Q: What does harmonic transition-state theory on optB88-vdW//rev-vdW-DF2 give for the reaction Al(acac)(CH3)2* → Al(CH3)2* + acac* on Ru(0001) (acac: acetylacetonate) (remark: the same calculation in rev-vdW-DF2 missed its lab check on barriers; a pose with a barely broken bond is lower; only an estimate, as no saddle converged; further bonds break past the saddle)?
A: The log10 of the forward rate constant in s⁻¹ at 200 °C is 2.6, the log10 of the forward rate constant in s⁻¹ at 300 °C is 4.7 and the log10 of the forward rate constant in s⁻¹ at 400 °C is 6.2.